Calculated properties

[PW6B95-D3(BJ)//ωB97X-D3(BJ)] the gas-phase silylation Ru(dmpd)2 + SiH4 → Ru(SiH3)(dmpd) + Hdmpd, Hdmpd: 2,4-dimethyl-1,3-pentadiene, dmpd: 2,4-dimethylpentadienyl (remark: not checked against measurements; the saddle lies below the separated products; part of the path wasn't followed, so the barrier may be higher): ΔH‡ (298 K, singlet path, vs. separated reactants) = 64.5 kJ/mol